gaseous Mg(thd), name: (2,2,6,6-tetramethyl-3,5-heptanedionato)magnesium by binary-encounter-Bethe (BEB) theory on G0W0 levels//ωB97X-D3(BJ) (remark: this method missed its lab check) => peak total electron-impact ionization cross section 35.8 Å²
gaseous SbClBr, name: bromochloroantimony by binary-encounter-Bethe (BEB) theory on Hartree-Fock orbitals with an ωB97M-V threshold (remark: this method missed its lab check) => peak total electron-impact ionization cross section 11.5 Å²
gaseous BMe(OH)2, name: dihydroxy(methyl)borane by binary-encounter-Bethe (BEB) theory on Hartree-Fock orbitals with an ωB97M-V threshold (remark: this method missed its lab check) => peak total electron-impact ionization cross section 7.78 Å²
gaseous Ni(C2Me2)(CO)2, name: (2-butyne)dicarbonylnickel by binary-encounter-Bethe (BEB) theory on G0W0 levels//ωB97X-D3(BJ) (remark: not checked against measurements) => peak total electron-impact ionization cross section 20.2 Å², electron energy at the peak of the ionization cross section 91 eV
gaseous SnMeI3, name: triiodo(methyl)tin by binary-encounter-Bethe (BEB) theory on G0W0 levels//ωB97X-D3(BJ) (remark: this method missed its lab check) => peak total electron-impact ionization cross section 23.7 Å²
gaseous SiMe3(OiPr), name: isopropoxytrimethylsilane by binary-encounter-Bethe (BEB) theory on G0W0 levels//ωB97X-D3(BJ) (remark: this method missed its lab check) => peak total electron-impact ionization cross section 23.3 Å²
gaseous WF5(SH), name: pentafluoro(sulfanyl)tungsten by binary-encounter-Bethe (BEB) theory on G0W0 levels//ωB97X-D3(BJ) (remark: not checked against measurements) => peak total electron-impact ionization cross section 13.3 Å², electron energy at the peak of the ionization cross section 101 eV
gaseous MgH(OMe), name: hydrido(methoxo)magnesium by binary-encounter-Bethe (BEB) theory on G0W0 levels//ωB97X-D3(BJ) (remark: this method missed its lab check) => peak total electron-impact ionization cross section 8.44 Å²
gaseous SiF3(StBu), name: (tert-butanethiolato)trifluorosilane by binary-encounter-Bethe (BEB) theory on G0W0 levels//ωB97X-D3(BJ) (remark: this method missed its lab check) => peak total electron-impact ionization cross section 20.0 Å²
gaseous CHCl, name: chloromethylene by binary-encounter-Bethe (BEB) theory on G0W0 levels//ωB97X-D3(BJ) (remark: this method missed its lab check; a ground state's spin is unsure) => peak total electron-impact ionization cross section 5.79 Å²
gaseous Pd(MeCp)(allyl), name: (allyl)(methylcyclopentadienyl)palladium by binary-encounter-Bethe (BEB) theory on G0W0 levels//ωB97X-D3(BJ) (remark: not checked against measurements) => peak total electron-impact ionization cross section 31.0 Å², electron energy at the peak of the ionization cross section 72 eV
gaseous IrOF, name: fluorooxoiridium by binary-encounter-Bethe (BEB) theory on G0W0 levels//ωB97X-D3(BJ) (remark: not checked against measurements) => peak total electron-impact ionization cross section 8.04 Å², electron energy at the peak of the ionization cross section 90 eV
gaseous NbCl5(NCMe), name: (acetonitrile)pentachloroniobium by binary-encounter-Bethe (BEB) theory on G0W0 levels//ωB97X-D3(BJ) (remark: not checked against measurements) => peak total electron-impact ionization cross section 29.1 Å², electron energy at the peak of the ionization cross section 69 eV
gaseous La(NHMe)3, name: tris(methylamido)lanthanum by binary-encounter-Bethe (BEB) theory on Hartree-Fock orbitals with an ωB97M-V threshold (remark: not checked against measurements) => peak total electron-impact ionization cross section 21.7 Å², electron energy at the peak of the ionization cross section 74 eV
gaseous Ru(tBu-dad), name: (1,4-di-tert-butyl-1,4-diazabutadiene)ruthenium by binary-encounter-Bethe (BEB) theory on G0W0 levels//ωB97X-D3(BJ) (remark: not checked against measurements; a ground state's spin is unsure) => peak total electron-impact ionization cross section 43.2 Å², electron energy at the peak of the ionization cross section 70 eV
gaseous GeH2(OH2), name: aquadihydridogermanium by binary-encounter-Bethe (BEB) theory on G0W0 levels//ωB97X-D3(BJ) (remark: this method missed its lab check) => peak total electron-impact ionization cross section 7.76 Å²
gaseous GaMe(SMe), name: (methanethiolato)(methyl)gallium by binary-encounter-Bethe (BEB) theory on Hartree-Fock orbitals with an ωB97M-V threshold (remark: this method missed its lab check) => peak total electron-impact ionization cross section 13.0 Å²
gaseous AlCl3(PH3), name: trichloro(phosphine)aluminium by binary-encounter-Bethe (BEB) theory on G0W0 levels//ωB97X-D3(BJ) (remark: this method missed its lab check) => peak total electron-impact ionization cross section 17.8 Å²
gaseous Mg(SH)2, name: bis(sulfanyl)magnesium by binary-encounter-Bethe (BEB) theory on G0W0 levels//ωB97X-D3(BJ) (remark: this method missed its lab check) => peak total electron-impact ionization cross section 11.8 Å²
gaseous RuFCl, name: chlorofluororuthenium by binary-encounter-Bethe (BEB) theory on G0W0 levels//ωB97X-D3(BJ) (remark: not checked against measurements) => peak total electron-impact ionization cross section 9.85 Å², electron energy at the peak of the ionization cross section 83 eV
gaseous ScEt2(NH2), name: amidodiethylscandium by binary-encounter-Bethe (BEB) theory on G0W0 levels//ωB97X-D3(BJ) (remark: not checked against measurements) => peak total electron-impact ionization cross section 20.2 Å², electron energy at the peak of the ionization cross section 70 eV
gaseous VH2, name: vanadium dihydride by binary-encounter-Bethe (BEB) theory on G0W0 levels//ωB97X-D3(BJ) (remark: not checked against measurements) => peak total electron-impact ionization cross section 5.83 Å², electron energy at the peak of the ionization cross section 66 eV
gaseous MoF5(SMe), name: pentafluoro(methanethiolato)molybdenum by binary-encounter-Bethe (BEB) theory on G0W0 levels//ωB97X-D3(BJ) (remark: not checked against measurements) => peak total electron-impact ionization cross section 16.3 Å², electron energy at the peak of the ionization cross section 98 eV
gaseous Rh(OMe)3, name: trimethoxorhodium by binary-encounter-Bethe (BEB) theory on G0W0 levels//ωB97X-D3(BJ) (remark: not checked against measurements) => peak total electron-impact ionization cross section 21.1 Å², electron energy at the peak of the ionization cross section 82 eV